Simulation summary

a-InGaZnO$_{4}$ (low density, 5.53 g/cc), O atom (bonded to 2 In and 2 Zn; 2.71 Å from the defect) at interstitial H (charge -1; as H on metal; nearest metals Ga at 1.6 Å, In at 2.5 Å, In at 2.5 Å, Zn at 2.6 Å and Ga at 2.6 Å) by HSE06 on r2SCAN geometries (remark: such values missed their lab check; a learned potential made the glass; usually not the lowest form at this charge) => electric quadrupole coupling constant C_Q of the O-17 nucleus -1.75 MHz
amorphous In-Ga-Zn oxide (In:Ga:Zn = 1:3:2), O atom (bonded to 1 In and 2 Ga; 3.24 Å from the defect) at an O vacancy (charge +2; the missing O was bonded to 2 In and 2 Zn; nearest metals In at 2.0 Å, In at 2.2 Å, Zn at 2.7 Å, Zn at 3.2 Å and Zn at 3.7 Å) by LAK on r2SCAN geometries (remark: such values missed their lab check; a learned potential made the glass) => electric quadrupole coupling constant C_Q of the O-17 nucleus 4.25 MHz
In-Ga-Zn oxide (amorphous, 1:1:2 metal atomic ratio), O atom (bonded to 1 In and 3 Zn at 2.01 to 2.11 Å), pristine, quenched model 4 by r2SCAN with semicore states (remark: such values missed their lab check; a learned potential made the glass) => electric quadrupole coupling constant C_Q of the O-17 nucleus -3.24 MHz
amorphous In-Ga oxide (In:Ga = 2:1), O atom (bonded to 3 In; 3.02 Å from the defect) at interstitial H (charge -1; as H on metal; nearest metals In at 1.9 Å, Ga at 2.4 Å, In at 2.6 Å, Ga at 2.9 Å and In at 3.0 Å) by HSE06 on r2SCAN geometries (remark: such values missed their lab check; a learned potential made the glass; usually not the lowest form at this charge) => electric quadrupole coupling constant C_Q of the O-17 nucleus -2.48 MHz
In-Ga-Zn oxide (amorphous, 1:3:6 metal atomic ratio), O atom (bonded to 1 Ga and 3 Zn at 1.87 to 2.43 Å), pristine, quenched model 3 by r2SCAN with semicore states (remark: such values missed their lab check; a learned potential made the glass) => electric quadrupole coupling constant C_Q of the O-17 nucleus 3.50 MHz
amorphous In-Ga oxide (In:Ga = 1:1), O atom (bonded to 3 In and 1 Ga; to 2 In and 1 Ga without the defect; 3.25 Å from the defect) at interstitial H (charge -1; as a hydroxyl; nearest metals In at 2.6 Å, In at 2.7 Å, Ga at 2.8 Å, In at 2.8 Å and In at 3.0 Å) by LAK on r2SCAN geometries (remark: such values missed their lab check; a learned potential made the glass; the structure isn't a minimum in HSE06; metals trap two of the electrons, and in HSE06 such forms are almost never as stable as charge +1; includes a lasting rearrangement of the glass) => electric quadrupole coupling constant C_Q of the O-17 nucleus -1.99 MHz
amorphous In-Ga-Zn oxide (In:Ga:Zn = 1:1:4), O atom (bonded to 1 In and 3 Zn; 3.63 Å from the defect) at an O vacancy (charge +2; the missing O was bonded to 1 In, 1 Ga and 1 Zn; nearest metals In at 2.3 Å, Zn at 2.5 Å, Ga at 2.7 Å, In at 3.4 Å and In at 3.5 Å) by r²SCAN (remark: such values missed their lab check; a learned potential made the glass) => electric quadrupole coupling constant C_Q of the O-17 nucleus 2.94 MHz, η (EFG) 0.36
amorphous In-Ga-Zn oxide (In:Ga:Zn = 4:2:3), O atom (bonded to 1 In and 3 Zn at 1.89 to 2.13 Å), defect-free, quenched sample 3 by LAK on r2SCAN geometries (remark: such values missed their lab check; a learned potential made the glass) => electric quadrupole coupling constant C_Q of the O-17 nucleus -2.49 MHz
In-Ga-Zn oxide (amorphous, 2:1:1 metal atomic ratio), O atom (bonded to 3 In and 1 Ga at 1.97 to 2.30 Å), pristine, quenched model 1 by r2SCAN with semicore states (remark: such values missed their lab check; a learned potential made the glass) => electric quadrupole coupling constant C_Q of the O-17 nucleus 2.40 MHz